Crystal & Case & Theory & Remark & Gibbs energy of the product complex relative to the separated reactants (25 °C) [kJ/mol] \\
\hline
the aqueous cleavage of the Al-Sb bond of Al(OH)2(H2O)-SbH2 (a cluster model of AlSb) by HCl & 3 further explicit waters, etchant at 1 mol/L, its parts already together, a path on which the metal first binds the new group & r²SCAN-D4/SMD//B3LYP-D4 & this method missed its lab check; includes the metal's uptake of water; the metal may hold too few waters & -92.1 \\
Si–N bond cleavage in the silicon oxynitride cluster model Si(NHSiH3)(OSiH3)(OH)-NHSiH3 by F⁻ in aqueous solution & 3 further explicit waters, etchant at 1 mol/L, associative path & ωB97M-V/SMD//B3LYP-D4 & this method missed its lab check & -1.8 \\
aqueous cleavage of the Si-O bond of Si(C2H5)(OH)2-OSiH3 (a cluster model of a low-k film or a silane's monolayer) by HF with H3O⁺ & 3 further explicit waters, etchant at 1 mol/L, its parts already together, associative path & LC-ωPBE-D3(BJ)/SMD//B3LYP-D4 & this method missed its lab check & 17.1 \\
the aqueous cleavage of the Hf-O bond of Hf(OH)3-OY(OH)2(H2O) (a cluster model of doped or mixed HfO2) by acid hydrolysis with H3O⁺ & 3 further explicit waters, etchant at 1 mol/L, hydrolysis & r²SCAN-D4/SMD//B3LYP-D4 & this method missed its lab check; a structure keeps a stray imaginary mode; includes the metal's uptake of water; the metal may hold too few waters; forms with a further bridge, which can be much lower, were left out & -119.2 \\
aqueous cleavage of the Si-F bond of Si(OSiH3)2(OH)-F (a cluster model of fluorinated SiO2) by water & 3 further explicit waters, in pure water, associative path & ωB97M-V/SMD//B3LYP-D4 & this method missed its lab check & 30.2 \\
H3PO4-assisted hydrolysis of the Si–N bond in the SiCN cluster model Si(NH2)3-N(CH3)2 in aqueous solution & 3 further explicit waters, etchant at 1 mol/L, associative path & r²SCAN-D4/SMD//B3LYP-D4 & this method missed its lab check & -166.4 \\
the aqueous cleavage of the Si-N bond of Si(NHSiH3)(OSiH3)(OH)-NHSiH3 (a cluster model of silicon oxynitride) by HF with H3O⁺ & 3 further explicit waters, etchant at 1 mol/L, its parts already together, associative path & ωB97M-V/SMD//B3LYP-D4 & this method missed its lab check & -72.1 \\
the aqueous cleavage of the Si-N bond of Si(NH2)2F-NHSiH3 (a cluster model of silicon nitride) by NH2OH (by its O) & 3 further explicit waters, etchant at 1 mol/L, associative path & PBE0-D3(BJ)/SMD//B3LYP-D4 & this method missed its lab check & -23.9 \\
the aqueous cleavage of the Ge-Si bond of Ge(SiH3)(OH)2-SiH3 (a cluster model of SiGe) by F⁻ & 3 further explicit waters, etchant at 1 mol/L, associative path & LC-ωPBE-D3(BJ)/SMD//B3LYP-D4 & this method missed its lab check & 16.5 \\
aqueous Si(OH)3-SnH3 + OH⁻ reaction (Si–Sn cleavage, SiGeSn cluster model) & 3 further explicit waters, etchant at 1 mol/L, associative path & LC-ωPBE-D3(BJ)/SMD//B3LYP-D4 & this method missed its lab check & -95.0 \\
aqueous-phase attack of the HF2⁻ ion that cleaves the Si–N bond of Si(NH2)(OH)2-NHSiH3 (a cluster representing silicon nitride) & 3 further explicit waters, etchant at 1 mol/L, associative path & LC-ωPBE-D3(BJ)/SMD//B3LYP-D4 & this method missed its lab check & -42.3 \\
aqueous-phase reaction of HF2⁻ with SiH2(OH)-SiH2SiH3 (Si cluster model) that breaks the Si-Si bond & 3 further explicit waters, etchant at 1 mol/L, associative path & ωB97M-V/C-PCM//B3LYP-D4 & this method missed its lab check & -101.8 \\